First-principles data

fluorinated α-Al₂O₃(0001) with 15.3 F/nm², ligand transfer F* + Zn(C2H5)2 → C2H5* + ZnF(C2H5), which hands C2H5 to a top Al atom (originally bonded to 3 O and 3 F), lateral cell area of 1.37 nm² by ωB97M-V//r2SCAN+rVV10 (remark: r2SCAN+rVV10 missed its lab check on barriers) -> activation energy from the adsorbed state 1.65 eV, ETS relative to the separated reactants 1.21 eV, reverse reaction barrier with the products still adsorbed 0.33 eV, overall barrier including desorption (largest rise from any state to a later one) 2.34 eV
a single Cl adatom on Ag(110) by transition-state theory on PBEsol with r2SCAN+rVV10's prefactor (remark: the same calculation in r2SCAN+rVV10 missed its lab check on barriers; only a scale, as the barrier is under 3 kT) -> k_hop per path along the easiest direction (T = 25 °C) 5.7e+10 s⁻¹, k_hop per path along the easiest direction (T = 100 °C) 7.4e+10 s⁻¹, k_hop per path along the easiest direction (T = 250 °C) 1e+11 s⁻¹, k_hop per path along the easiest direction (T = 400 °C) 1.2e+11 s⁻¹
Pt_4 on clean TiC(100), most stable of the structures adsorbed flat by r2SCAN+rVV10 -> min. d(Pt–Pt), intracluster 2.66 Å, nearest-neighbour distance to surface C 1.94 Å, qB(cluster) -1.31 e, cluster net spin magnetic moment from Hirshfeld analysis 0.0 Bohr magnetons, cluster/support interaction energy with the isolated cluster kept at its adsorbed geometry (positive for attraction) 14.40 eV
a Ge vacancy near the interface of pseudomorphic Si0.5Ge0.5 on Si(001), 7.7 Å into the Si0.5Ge0.5 from interface 1, at a site bonded to 3 Ge + 1 Si by hybrid DFT (HSE06) (remark: one site in one model; a nearby site is lower; a lower state of another sort isn't counted; the defect moves or rebonds away from this site; this method missed its lab check; includes rebonding) -> defect level above the Si₀.₅Ge₀.₅ VBM for a change of charge from -2 to -1 with atoms frozen in the initial-state geometry 0.37 eV, Franck-Condon relaxation energy in charge state -1 after the vertical transition from -2 0.03 eV, mass-weighted atomic displacement on charge capture or emission, ΔQ (-1/-2) 13.2 amu^½ Å
perovskite-type BaZrO₃ in which germanium replaces 1 of the zirconium atoms in 8 formula units, stress-free, space group Pm-3m, pseudocubic axes a ≤ b ≤ c, single domain at 0 K and fixed strain by r2SCAN+rVV10 with PBEsol's Born charges and ε∞ (remark: not checked against measurements; its symmetry isn't settled) -> large-signal εr (E ∥ c, ±1 MV/cm) 47.4, field-induced polarization at 1 MV/cm along the c axis 4.11 μC cm⁻², volumetric capacitive energy density at 1 MV cm⁻¹ along c 2.04 J/cm³
wurtzite ZnO(101̄0) fluorinated to 11.9 F/nm², surface Zn atom (bonded to 3 F and O, and to F of the adsorbate; 1.2 Å below the adsorbate-free surface's top heavy atom) beside reacted NF3 (split into NO (with O from the slab, with no bond to the surface) and 3 × F (on Zn)), coverage 0.75 × 10¹⁴ cm⁻² by HSE06 ΔSCF on r2SCAN+rVV10 geometries (remark: its lab check passed, but had no case like this; the surface is metastable, as it has a lower form; its calibration, in a metal, may not carry over; other products may be lower) -> Zn 2p3/2 binding energy (referenced to the vacuum level of the adsorbate-free surface, calibrated to one measured line) 1028.81 eV
tetragonal hafnium orthosilicate (HfSiO₄) in I4₁/amd, Co in an interstitial position (Coᵢ), chemical potentials referenced to the elemental phases by hybrid DFT (HSE06) (remark: a lower state may be missing; a hybrid suits this metal reservoir poorly; not checked against measurements) -> formation energy (charge -1, Fermi level at VBM) 10.54 eV, formation energy (charge -2, Fermi level at VBM) 16.96 eV, formation energy (charge -3, Fermi level at VBM) 23.63 eV
cubic yttrium(III) oxide, Ge-Ge pair (GeY–GeY), charge -1, spin 1/2, on the Y site with 6 O at a mean 2.28 Å and the Y site with 6 O at a mean 2.28 Å, about C1 symmetry, nucleus: O with 1 Ge at 1.78 Å and 2 Y at 2.22 to 2.50 Å, 1.78 Å from the atom with the most spin by PBEsol on HSE06 geometries (remark: this charge is never the stable one) -> ¹⁷O isotropic hyperfine coupling constant -44.9 MHz, anisotropic part b of the ¹⁷O hyperfine interaction (A∥ = a_iso + 2b) -17.2 MHz, ¹⁷O quadrupolar coupling constant CQ -4.73 MHz, spin density integrated over the atom's Voronoi cell 0.104 electrons
silicon-I, Zn-Ni pair (Zn_Si–Niᵢ), charge 0, spin 1, about C3v symmetry, nucleus: Si with 4 Si at 2.35 to 2.37 Å, 4.3 Å from the atom with the most spin, mean of 6 alike by hybrid DFT (HSE06) (remark: the ground state is unsure; the isotropic part lacks core polarization) -> ²⁹Si isotropic hyperfine coupling constant -4.79 MHz, ²⁹Si anisotropic HFCC A_aniso (A∥ = A_iso + 2A_aniso) -1.14 MHz
F interstitial in amorphous In-Ga-Zn-O (In:Ga:Zn = 3:1:1), site where it relaxes to a fluoride ion in charge state -1, F coordinated to two In atoms at 2.11 and 2.24 Å, EF at the CBM, relative to ½F₂ by DFT (r2SCAN) (remark: a learned potential made the glass; not checked against measurements; one site in one model) -> E^f (q = -1) -2.91 eV
N diffusion along the coincidence interface of Ru(0001) with TiN(001), 16:11 lattice match, 4.3° rotation, strains of 3.1% and -0.2% in TiN by DFT (r2SCAN) (remark: this method missed its lab check; an idealized interface) -> solute segregation energy from the preferred site in bulk ruthenium (negative for binding) -1.31 eV
α-cristobalite SiO2(101) with 4.9 single silanols per nm², reaction O-SiH2(SiH3)* + H2O → O-SiH2(OH)* + SiH4 (co-reactant's ligand exchange; following O-H* + Si3H8 → O-SiH2(SiH3)* + SiH4; the grafted Si is bonded to one O of the surface), 1.63 nm² cell by HSE06-D3(BJ)//r2SCAN+rVV10 with a CCSD(T) cluster correction (remark: not checked against measurements) -> adsorption energy E_ads of the reactant (negative = exothermic) -0.70 eV, E(separated products) − E(separated reactants) -1.46 eV, relative energy of the adsorbed product state before desorption (separated reactants = 0) -1.75 eV, desorption energy E_des of the gaseous product 0.29 eV
bare θ-TaN(0001), ending in Ta, surface Ta atom (bonded to 3 N, and to Cl of the adsorbate; level with the adsorbate-free surface's top heavy atom; one of 2 alike) beside reacted SiMe3Cl (split into C2H6Si (on Ta), CH3 (on Ta) and Cl (on Ta)), coverage 1.12 × 10¹⁴ cm⁻² by PBEsol ΔSCF on r2SCAN+rVV10 geometries (remark: its lab check passed, but had no case like this; the surface is metastable, as it has a lower form; its calibration, in a metal, may not carry over; other products may be lower) -> Ta 4f7/2 core-level binding energy relative to EF (calibrated against one experimental peak) 22.68 eV
W in Pm-3n, P migration by the interstitial mechanism by r2SCAN+rVV10 + harmonic transition-state theory on rescaled r2SCAN geometries and vibrations (remark: not checked against measurements; most of the impurity would be trapped at vacancies, so a measured diffusivity would be lower) -> log10 of the diffusion coefficient in m²/s at 100 °C -12.1, log10 of the diffusion coefficient in m²/s at 400 °C -9.4, log10 of the diffusion coefficient in m²/s at 800 °C -8.2, Arrhenius activation energy Ea of diffusion at 400 °C 0.44 eV, log10 D0 (D0 in m²/s, T = 400 °C) -6.1
protolysis reaction ScBr₃(g) + HN(CH₃)₂(g) → Sc(N(CH₃)₂)Br₂(g) + HBr(g) by collision-limit rate theory on CCSD(T)//ωB97X-D3(BJ) (remark: the same calculation in ωB97M-V missed its lab check on rates; no saddle was found, and the real rate may be far lower; the pair may be trapped as a complex) -> log10 of an upper bound on the high-pressure-limit rate coefficient in cm³ molecule⁻¹ s⁻¹ at 100 °C -20.9, log10 of an upper bound on the high-pressure-limit rate coefficient in cm³ molecule⁻¹ s⁻¹ at 200 °C -18.6, log10 of an upper bound on the high-pressure-limit rate coefficient in cm³ molecule⁻¹ s⁻¹ at 300 °C -17.1, log10 of an upper bound on the high-pressure-limit rate coefficient in cm³ molecule⁻¹ s⁻¹ at 400 °C -16.0
reaction Ni(acac)* + H* → Ni* + Hacac* on Ni/Si-terminated NiSi(010) (axes b < a < c), Hacac: acetylacetone (enol), acac: acetylacetonate by rev-vdW-DF2 (remark: the saddle is only one stage's, and another may be higher; DFT didn't follow the whole path) -> length of the breaking Ni-C bond in the transition state 2.07 Å, forming O-H bond distance at the TS 1.46 Å, abs(ν_imag) at the TS, rigid slab 972 cm-1, net QTAIM charge on the adsorbate in the transition state -0.98 e, zero-point energy contribution to the forward activation barrier -0.11 eV